Relaxed structures from a DFT study of interstitial Cu at the threading edge (a-type) dislocation in ZnO (P63mc)

They can include metastable forms and reference structures, such as a clean host or a free molecule. Learned potentials proposed many of the starting structures, and made any amorphous part.

The defect in the dipole's cell (CuO340Zn340), relaxed in r2SCAN:
681
Lattice="27.3351 0 0 1.646 28.0585 -0.0001 0 0 10.4225" pbc="T T T"
Zn 19.883 17.093 0.004
Zn 18.605 20.215 0.012
Zn 15.561 20.371 0.006
Zn 22.93 25.468 0.011
Zn 19.518 25.559 0.012
Zn 16.072 25.79 0.001
Zn 21.147 22.703 0.062
Zn 21.479 19.795 0.183
O 24.3 19.865 1.812
O 27.66 8.573 1.946
O 3.389 8.797 1.94
O 12.01 8.89 1.939
O 6.244 9.191 1.93
O 9.176 9.263 1.919
O 22.89 11.273 1.949
O 25.975 11.37 1.942
O 1.665 11.598 1.937
O 13.737 11.716 1.946
O 4.612 11.922 1.932
O 10.788 11.998 1.932
O 7.684 12.098 1.936
O 24.405 14.16 1.936
O 27.418 14.394 1.929
O 3.058 14.695 1.937
O 12.338 14.778 1.946
O 6.121 14.881 1.941
O 9.253 14.906 1.945
O 22.874 16.955 1.94
O 25.866 17.157 1.913
O 1.497 17.489 1.935
O 4.558 17.669 1.943
O 7.683 17.74 1.949
O 27.188 20.288 1.942
O 2.929 20.443 1.937
O 6.079 20.527 1.948
O 25.127 22.921 1.86
O 28.386 23.106 1.916
O 4.335 23.224 1.947
O 19.6 0.154 1.989
O 22.965 0.152 1.979
O 16.189 0.299 1.981
O 26.407 0.297 1.967
O 2.529 0.487 1.966
O 12.761 0.501 1.979
O 5.961 0.654 1.974
O 9.349 0.66 1.978
O 17.928 2.926 1.975
O 21.287 2.871 1.971
O 24.657 2.902 1.968
O 0.748 3.036 1.965
O 14.527 3.076 1.972
O 4.206 3.242 1.97
O 11.091 3.295 1.976
O 7.657 3.457 1.987
O 19.64 5.637 1.964
O 22.96 5.616 1.962
O 16.309 5.731 1.964
O 26.303 5.674 1.959
O 2.363 5.827 1.959
O 12.93 5.904 1.963
O 5.821 6.118 1.972
O 9.469 6.211 1.977
O 21.324 8.432 1.956
O 24.506 8.45 1.951
O 18.155 8.512 1.957
O 15.036 8.672 1.953
O 19.796 11.324 1.954
O 16.744 11.499 1.954
O 21.351 14.134 1.95
O 18.332 14.324 1.956
O 15.332 14.551 1.953
O 19.897 17.136 1.961
O 16.914 17.384 1.964
O 13.898 17.581 1.958
O 10.816 17.709 1.953
O 18.577 20.205 1.974
O 15.545 20.374 1.97
O 9.262 20.543 1.955
O 12.431 20.489 1.96
O 20.839 22.799 2.043
O 17.535 23.023 1.975
O 14.234 23.181 1.971
O 7.637 23.284 1.957
O 10.936 23.27 1.965
O 22.925 25.422 2.016
O 19.484 25.582 2.004
O 26.398 25.623 1.977
O 2.518 25.818 1.96
O 16.056 25.786 1.988
O 12.663 25.947 1.976
O 5.926 25.96 1.963
O 9.297 26.005 1.97
O 21.489 20.021 2.054
Zn 19.596 2.045 2.595
Zn 22.977 2.042 2.59
Zn 16.191 2.184 2.593
Zn 26.401 2.179 2.586
Zn 2.523 2.368 2.585
Zn 12.76 2.388 2.591
Zn 5.976 2.545 2.588
Zn 9.34 2.553 2.591
Zn 21.295 4.746 2.59
Zn 17.953 4.803 2.591
Zn 24.643 4.778 2.587
Zn 0.697 4.909 2.584
Zn 14.582 4.951 2.587
Zn 4.143 5.111 2.587
Zn 11.147 5.169 2.591
Zn 7.656 5.358 2.592
Zn 19.716 7.5 2.594
Zn 22.92 7.481 2.591
Zn 26.12 7.533 2.587
Zn 16.544 7.585 2.593
Zn 1.935 7.654 2.585
Zn 13.44 7.719 2.587
Zn 4.973 7.84 2.585
Zn 10.442 7.908 2.584
Zn 21.328 10.285 2.595
Zn 24.465 10.303 2.589
Zn 18.211 10.364 2.596
Zn 27.567 10.424 2.583
Zn 15.16 10.525 2.591
Zn 3.26 10.645 2.577
Zn 12.153 10.736 2.578
Zn 6.2 11.022 2.594
Zn 9.211 11.084 2.59
Zn 22.89 13.115 2.59
Zn 19.779 13.166 2.597
Zn 25.994 13.213 2.578
Zn 16.747 13.35 2.593
Zn 1.679 13.447 2.574
Zn 13.748 13.568 2.585
Zn 4.653 13.762 2.585
Zn 10.754 13.833 2.59
Zn 7.695 13.93 2.595
Zn 21.327 15.962 2.597
Zn 24.446 15.989 2.576
Zn 18.311 16.167 2.6
Zn 27.466 16.232 2.571
Zn 15.328 16.403 2.595
Zn 3.095 16.542 2.581
Zn 12.312 16.623 2.594
Zn 6.143 16.725 2.59
Zn 9.239 16.75 2.594
Zn 22.872 18.763 2.595
Zn 19.942 18.968 2.619
Zn 25.879 18.974 2.553
Zn 16.993 19.234 2.609
Zn 1.459 19.339 2.574
Zn 13.948 19.433 2.599
Zn 4.531 19.522 2.582
Zn 7.675 19.595 2.589
Zn 10.83 19.562 2.594
Zn 19.098 22.001 2.592
Zn 26.855 22.13 2.569
Zn 15.842 22.219 2.593
Zn 2.722 22.294 2.57
Zn 12.563 22.347 2.59
Zn 5.999 22.388 2.579
Zn 9.282 22.405 2.586
Zn 21.156 24.68 2.614
Zn 24.718 24.734 2.585
Zn 17.715 24.885 2.604
Zn 28.178 24.96 2.57
Zn 4.256 25.092 2.576
Zn 10.965 25.139 2.591
Zn 14.318 25.05 2.595
Zn 7.621 25.153 2.585
Zn 22.928 27.347 2.598
Zn 19.502 27.473 2.599
Zn 26.369 27.506 2.588
Zn 2.492 27.694 2.582
Zn 16.071 27.67 2.596
Zn 5.928 27.84 2.584
Zn 12.664 27.829 2.593
Zn 9.302 27.883 2.591
Zn 24.161 21.532 2.655
Zn 7.734 8.35 2.76
Cu 21.874 21.835 3.312
O 1.934 7.66 4.547
O 13.45 7.717 4.549
O 4.972 7.843 4.541
O 10.465 7.904 4.537
O 27.574 10.421 4.547
O 3.268 10.646 4.542
O 12.15 10.737 4.545
O 6.226 10.967 4.542
O 9.195 11.039 4.536
O 26.004 13.21 4.542
O 1.687 13.447 4.542
O 4.67 13.739 4.544
O 10.74 13.814 4.548
O 7.697 13.907 4.547
O 24.454 15.984 4.533
O 27.449 16.251 4.537
O 3.097 16.532 4.546
O 22.859 18.729 4.539
O 25.767 19.04 4.514
O 1.413 19.335 4.542
O 23.428 21.626 4.459
O 19.596 2.062 4.583
O 22.979 2.058 4.578
O 16.191 2.203 4.582
O 26.398 2.193 4.573
O 2.517 2.383 4.574
O 12.759 2.402 4.582
O 5.968 2.545 4.582
O 9.342 2.551 4.585
O 17.956 4.817 4.572
O 21.296 4.76 4.57
O 24.642 4.795 4.567
O 0.693 4.926 4.566
O 14.584 4.965 4.571
O 4.141 5.127 4.573
O 11.14 5.184 4.579
O 7.645 5.316 4.592
O 19.719 7.506 4.561
O 22.92 7.488 4.559
O 26.118 7.541 4.553
O 16.551 7.587 4.558
O 7.755 8.041 4.598
O 21.327 10.286 4.558
O 24.467 10.304 4.553
O 18.208 10.359 4.559
O 15.155 10.517 4.556
O 22.892 13.113 4.552
O 19.77 13.157 4.558
O 16.734 13.338 4.559
O 13.737 13.561 4.554
O 21.315 15.947 4.553
O 18.296 16.15 4.565
O 15.323 16.396 4.565
O 12.303 16.612 4.559
O 6.144 16.713 4.551
O 9.234 16.739 4.555
O 19.913 18.935 4.573
O 17.008 19.234 4.581
O 13.952 19.425 4.572
O 4.511 19.516 4.553
O 7.667 19.59 4.559
O 10.828 19.555 4.565
O 19.158 22.007 4.624
O 26.629 22.097 4.558
O 15.859 22.217 4.592
O 2.652 22.289 4.562
O 12.566 22.346 4.578
O 5.976 22.389 4.565
O 9.276 22.407 4.57
O 21.147 24.688 4.631
O 24.68 24.701 4.586
O 17.719 24.888 4.607
O 28.15 24.936 4.566
O 4.241 25.094 4.567
O 10.964 25.146 4.578
O 14.321 25.056 4.588
O 7.615 25.16 4.572
O 22.926 27.359 4.594
O 19.502 27.495 4.596
O 26.359 27.504 4.581
O 2.481 27.7 4.573
O 16.073 27.683 4.59
O 5.92 27.849 4.575
O 12.665 27.838 4.584
O 9.299 27.891 4.58
Zn 5.854 6.139 5.146
Zn 9.409 6.264 5.135
Zn 19.599 0.185 5.207
Zn 22.967 0.179 5.2
Zn 16.181 0.331 5.208
Zn 26.401 0.316 5.193
Zn 2.523 0.504 5.19
Zn 12.755 0.524 5.201
Zn 5.957 0.661 5.193
Zn 9.347 0.669 5.197
Zn 17.925 2.947 5.195
Zn 21.289 2.891 5.197
Zn 24.659 2.923 5.19
Zn 0.748 3.057 5.186
Zn 14.52 3.098 5.192
Zn 4.207 3.26 5.185
Zn 11.083 3.318 5.187
Zn 7.657 3.438 5.189
Zn 19.638 5.643 5.189
Zn 22.962 5.625 5.188
Zn 16.301 5.735 5.181
Zn 26.308 5.683 5.179
Zn 2.377 5.835 5.165
Zn 12.906 5.91 5.162
Zn 21.324 8.427 5.195
Zn 24.507 8.445 5.19
Zn 18.156 8.502 5.194
Zn 27.66 8.564 5.185
Zn 15.041 8.659 5.19
Zn 3.385 8.792 5.183
Zn 12.027 8.885 5.184
Zn 6.272 9.143 5.199
Zn 9.18 9.226 5.19
Zn 19.79 11.308 5.202
Zn 22.893 11.262 5.198
Zn 25.983 11.36 5.19
Zn 16.737 11.483 5.198
Zn 1.67 11.593 5.183
Zn 13.735 11.705 5.191
Zn 4.629 11.899 5.184
Zn 10.779 11.978 5.187
Zn 7.687 12.08 5.196
Zn 21.344 14.107 5.205
Zn 24.419 14.144 5.193
Zn 18.314 14.299 5.204
Zn 27.426 14.397 5.182
Zn 15.318 14.538 5.197
Zn 3.074 14.681 5.183
Zn 12.325 14.764 5.196
Zn 6.128 14.871 5.194
Zn 9.249 14.896 5.197
Zn 22.879 16.898 5.194
Zn 19.872 17.082 5.223
Zn 25.857 17.19 5.177
Zn 16.899 17.375 5.209
Zn 1.504 17.48 5.185
Zn 13.885 17.57 5.207
Zn 4.561 17.664 5.194
Zn 7.681 17.738 5.199
Zn 10.808 17.703 5.203
Zn 27.152 20.273 5.173
Zn 2.906 20.437 5.193
Zn 15.538 20.37 5.219
Zn 6.068 20.529 5.197
Zn 9.257 20.545 5.202
Zn 12.427 20.488 5.21
Zn 28.279 23.077 5.205
Zn 4.298 23.226 5.192
Zn 14.236 23.19 5.216
Zn 7.623 23.292 5.196
Zn 10.933 23.279 5.203
Zn 22.919 25.469 5.214
Zn 19.46 25.638 5.235
Zn 26.378 25.624 5.19
Zn 2.499 25.822 5.188
Zn 16.049 25.809 5.212
Zn 5.916 25.971 5.191
Zn 9.293 26.016 5.197
Zn 12.66 25.962 5.203
Zn 21.449 19.762 5.333
Zn 24.219 19.93 5.277
Zn 18.568 20.2 5.252
Zn 20.759 22.914 5.348
Zn 24.875 22.865 5.269
Zn 17.533 23.035 5.255
O 6.242 9.192 7.141
O 9.176 9.263 7.13
O 4.61 11.925 7.144
O 10.788 11.999 7.144
O 7.683 12.099 7.148
O 24.404 14.169 7.148
O 27.405 14.42 7.147
O 3.054 14.701 7.148
O 22.868 16.95 7.139
O 25.83 17.22 7.136
O 1.484 17.499 7.149
O 27.132 20.283 7.129
O 19.595 0.16 7.198
O 22.967 0.156 7.191
O 16.199 0.285 7.199
O 26.395 0.28 7.182
O 2.519 0.472 7.179
O 12.767 0.492 7.192
O 5.957 0.647 7.186
O 9.35 0.655 7.191
O 17.925 2.927 7.185
O 21.288 2.871 7.184
O 24.659 2.902 7.179
O 0.745 3.03 7.177
O 14.529 3.071 7.186
O 4.203 3.236 7.182
O 11.092 3.291 7.189
O 7.656 3.453 7.199
O 19.639 5.637 7.176
O 22.962 5.617 7.174
O 16.308 5.731 7.176
O 26.304 5.675 7.171
O 2.361 5.826 7.171
O 12.931 5.902 7.175
O 5.819 6.117 7.184
O 9.47 6.209 7.189
O 21.324 8.433 7.168
O 18.155 8.512 7.168
O 24.507 8.452 7.163
O 27.66 8.576 7.158
O 15.036 8.674 7.165
O 3.387 8.8 7.152
O 12.01 8.89 7.151
O 19.796 11.325 7.166
O 22.89 11.276 7.161
O 25.974 11.376 7.154
O 16.746 11.503 7.166
O 1.66 11.609 7.15
O 13.738 11.719 7.159
O 21.351 14.136 7.16
O 18.337 14.333 7.169
O 15.335 14.557 7.166
O 12.339 14.781 7.158
O 6.119 14.883 7.154
O 9.252 14.908 7.157
O 19.912 17.157 7.179
O 16.925 17.395 7.176
O 13.904 17.585 7.171
O 4.55 17.672 7.156
O 7.68 17.743 7.162
O 10.817 17.711 7.166
O 21.519 20.056 7.192
O 24.184 20.063 7.197
O 18.628 20.222 7.206
O 2.893 20.436 7.154
O 15.572 20.376 7.182
O 6.065 20.524 7.162
O 9.261 20.542 7.168
O 12.442 20.488 7.174
O 21.118 22.763 7.243
O 24.735 22.8 7.223
O 17.648 22.988 7.231
O 28.227 23.042 7.177
O 4.283 23.204 7.168
O 14.272 23.168 7.194
O 7.622 23.276 7.173
O 10.944 23.264 7.181
O 22.915 25.463 7.209
O 19.519 25.551 7.225
O 26.356 25.582 7.179
O 2.487 25.786 7.173
O 16.075 25.768 7.2
O 5.913 25.947 7.176
O 12.67 25.938 7.189
O 9.295 25.998 7.182
Zn 22.933 21.67 7.744
Zn 26.55 22.074 7.746
Zn 19.593 2.048 7.806
Zn 22.98 2.043 7.802
Zn 16.194 2.175 7.806
Zn 26.398 2.165 7.797
Zn 2.518 2.357 7.796
Zn 12.762 2.381 7.804
Zn 5.974 2.54 7.8
Zn 9.341 2.549 7.803
Zn 21.295 4.746 7.802
Zn 17.952 4.803 7.802
Zn 24.645 4.778 7.798
Zn 0.696 4.903 7.795
Zn 14.582 4.947 7.799
Zn 4.141 5.107 7.798
Zn 11.148 5.166 7.803
Zn 7.656 5.355 7.803
Zn 19.716 7.501 7.806
Zn 22.921 7.481 7.803
Zn 26.121 7.534 7.799
Zn 16.544 7.586 7.804
Zn 1.934 7.654 7.796
Zn 13.44 7.718 7.798
Zn 4.971 7.841 7.796
Zn 10.441 7.907 7.795
Zn 21.329 10.286 7.806
Zn 24.465 10.305 7.801
Zn 18.211 10.365 7.808
Zn 27.566 10.428 7.795
Zn 15.161 10.527 7.802
Zn 3.255 10.65 7.787
Zn 12.154 10.737 7.79
Zn 6.198 11.023 7.805
Zn 9.211 11.085 7.801
Zn 22.891 13.118 7.802
Zn 19.779 13.167 7.809
Zn 25.992 13.219 7.791
Zn 16.751 13.355 7.804
Zn 1.668 13.461 7.784
Zn 13.751 13.572 7.796
Zn 4.648 13.765 7.796
Zn 10.755 13.835 7.801
Zn 7.693 13.932 7.806
Zn 21.327 15.96 7.815
Zn 24.445 15.998 7.79
Zn 18.322 16.179 7.811
Zn 27.431 16.269 7.78
Zn 15.338 16.41 7.806
Zn 3.08 16.55 7.792
Zn 12.317 16.628 7.805
Zn 6.137 16.729 7.802
Zn 9.239 16.754 7.806
Zn 22.859 18.746 7.792
Zn 19.998 18.99 7.846
Zn 25.763 19.062 7.778
Zn 17.032 19.247 7.821
Zn 1.397 19.355 7.787
Zn 13.968 19.44 7.81
Zn 4.505 19.528 7.793
Zn 7.667 19.599 7.8
Zn 10.835 19.566 7.805
Zn 19.312 21.986 7.835
Zn 15.906 22.215 7.81
Zn 2.63 22.288 7.771
Zn 12.581 22.347 7.803
Zn 5.97 22.388 7.788
Zn 9.279 22.406 7.797
Zn 24.665 24.695 7.792
Zn 17.738 24.87 7.825
Zn 28.139 24.92 7.783
Zn 14.328 25.043 7.81
Zn 4.238 25.079 7.788
Zn 7.615 25.149 7.797
Zn 10.967 25.136 7.803
Zn 22.926 27.361 7.813
Zn 19.514 27.453 7.82
Zn 26.356 27.473 7.797
Zn 2.481 27.67 7.792
Zn 16.077 27.656 7.811
Zn 5.923 27.831 7.795
Zn 12.666 27.823 7.805
Zn 9.301 27.878 7.803
Zn 21.207 24.65 7.857
Zn 7.732 8.352 7.972
O 10.465 7.902 9.747
O 9.196 11.039 9.747
O 24.444 15.994 9.745
O 27.432 16.264 9.745
O 22.828 18.741 9.734
O 25.737 19.07 9.736
O 26.599 22.083 9.749
O 19.594 2.056 9.795
O 22.979 2.057 9.791
O 16.196 2.185 9.794
O 26.398 2.193 9.783
O 2.518 2.383 9.784
O 12.762 2.396 9.794
O 5.969 2.544 9.793
O 9.344 2.549 9.796
O 17.955 4.813 9.783
O 21.295 4.758 9.782
O 24.642 4.795 9.779
O 0.693 4.926 9.777
O 14.586 4.959 9.783
O 4.141 5.127 9.784
O 11.142 5.181 9.79
O 7.646 5.316 9.803
O 19.719 7.505 9.772
O 22.92 7.488 9.77
O 26.118 7.541 9.764
O 16.551 7.586 9.769
O 1.933 7.66 9.758
O 13.451 7.715 9.76
O 4.971 7.844 9.752
O 7.755 8.041 9.809
O 21.328 10.286 9.77
O 24.468 10.305 9.764
O 18.209 10.36 9.771
O 27.572 10.424 9.758
O 15.156 10.517 9.767
O 3.266 10.648 9.753
O 12.151 10.736 9.756
O 6.225 10.968 9.753
O 22.893 13.114 9.763
O 19.773 13.16 9.77
O 26.001 13.214 9.753
O 16.738 13.34 9.77
O 1.681 13.453 9.751
O 13.739 13.562 9.765
O 4.668 13.741 9.755
O 10.741 13.815 9.759
O 7.697 13.907 9.758
O 21.327 15.951 9.768
O 18.307 16.156 9.774
O 15.331 16.4 9.776
O 3.09 16.534 9.757
O 12.308 16.614 9.771
O 6.143 16.714 9.763
O 9.235 16.74 9.767
O 19.961 18.949 9.795
O 17.035 19.238 9.792
O 1.394 19.341 9.76
O 13.968 19.429 9.783
O 4.506 19.517 9.764
O 7.668 19.591 9.77
O 10.834 19.557 9.776
O 23.058 21.764 9.824
O 19.325 21.988 9.841
O 15.909 22.214 9.803
O 2.649 22.289 9.761
O 12.583 22.347 9.788
O 5.976 22.39 9.772
O 9.282 22.407 9.779
O 24.68 24.723 9.797
O 17.745 24.873 9.817
O 28.146 24.944 9.776
O 4.24 25.095 9.776
O 10.969 25.145 9.789
O 14.334 25.052 9.799
O 7.617 25.16 9.782
O 19.518 27.447 9.813
O 22.925 27.357 9.813
O 26.36 27.501 9.789
O 2.482 27.699 9.781
O 16.081 27.669 9.801
O 5.921 27.848 9.784
O 12.67 27.833 9.795
O 9.301 27.89 9.79
O 21.211 24.593 9.866
Zn 9.411 6.262 10.346
Zn 24.154 20.065 10.281
Zn 24.802 22.831 10.296
Zn 19.595 0.178 10.42
Zn 22.97 0.177 10.409
Zn 16.198 0.304 10.413
Zn 26.401 0.313 10.399
Zn 2.523 0.502 10.399
Zn 12.764 0.515 10.41
Zn 5.958 0.66 10.403
Zn 9.351 0.665 10.406
Zn 17.924 2.943 10.408
Zn 21.287 2.888 10.406
Zn 24.659 2.923 10.401
Zn 0.748 3.056 10.396
Zn 14.526 3.089 10.401
Zn 4.207 3.26 10.395
Zn 11.086 3.314 10.397
Zn 7.658 3.436 10.399
Zn 19.637 5.642 10.4
Zn 22.961 5.624 10.398
Zn 16.301 5.734 10.392
Zn 26.308 5.683 10.39
Zn 2.377 5.835 10.375
Zn 12.909 5.907 10.372
Zn 5.855 6.14 10.356
Zn 21.324 8.428 10.406
Zn 24.506 8.446 10.401
Zn 18.156 8.503 10.405
Zn 27.659 8.566 10.395
Zn 15.041 8.659 10.4
Zn 3.385 8.794 10.392
Zn 12.028 8.884 10.394
Zn 6.272 9.144 10.411
Zn 9.18 9.226 10.401
Zn 19.791 11.31 10.413
Zn 22.893 11.264 10.409
Zn 25.982 11.364 10.4
Zn 16.738 11.485 10.408
Zn 1.668 11.598 10.392
Zn 13.736 11.706 10.401
Zn 4.628 11.899 10.395
Zn 10.78 11.978 10.398
Zn 7.687 12.081 10.406
Zn 21.348 14.111 10.418
Zn 24.417 14.153 10.402
Zn 18.318 14.304 10.414
Zn 27.421 14.409 10.386
Zn 15.321 14.541 10.407
Zn 3.072 14.683 10.394
Zn 12.326 14.765 10.406
Zn 6.127 14.872 10.403
Zn 9.249 14.897 10.407
Zn 22.88 16.924 10.418
Zn 25.837 17.219 10.375
Zn 16.909 17.379 10.42
Zn 1.495 17.483 10.391
Zn 13.891 17.573 10.416
Zn 4.557 17.665 10.402
Zn 7.681 17.739 10.408
Zn 10.811 17.704 10.412
Zn 27.13 20.281 10.396
Zn 2.897 20.44 10.394
Zn 6.066 20.529 10.404
Zn 9.26 20.546 10.411
Zn 12.437 20.488 10.418
Zn 17.64 23.001 10.415
Zn 28.254 23.067 10.355
Zn 4.292 23.223 10.391
Zn 14.27 23.181 10.415
Zn 7.625 23.29 10.402
Zn 10.945 23.275 10.41
Zn 26.376 25.619 10.408
Zn 2.497 25.82 10.397
Zn 5.916 25.969 10.401
Zn 9.297 26.014 10.407
Zn 12.669 25.955 10.413
